{"compound": "solid Fe(thd)3", "system": "molecular crystal, SG C2/c, 4 f.u./primitive cell, hypothetical packing from the Sc analog, disordered structure modeled as ordered", "method": "rev-vdW-DF2", "⟨Fe–O⟩ [angstrom]": 2.014, "shortest nonbonded H...H distance between molecules [angstrom]": 2.11, "intermolecular d_min(C···H) [angstrom]": 2.78, "shortest nonbonded C...C distance between molecules [angstrom]": 3.39, "intermolecular d_min(Fe···C) [angstrom]": 4.20}